1. a shorted capacitor of polar (Pca21) ZrO2 (001) between Ti-ended TiN(111) electrodes, 8 cation planes thick, rock-salt TiN strained to fit the film, abrupt single-domain model, polarization counted from cubic fluorite, with 1/2 O added for each outermost cation at its top interface, polarized toward the top interface, planes counted from the interface that the polarization points away from: r2SCAN+rVV10 (remark: not checked against measurements) local density of states at the Fermi energy in cation plane 7 0.066 per eV per cation, local density of states at the Fermi energy in cation plane 8 0.19 per eV per cation
2. amorphous Ti45Si30C25, melt-quenched: LDA on PBEsol geometries (remark: some light atoms bonded to each other; a learned potential made the glass) Fermi-level density of states 0.53 states/(eV atom)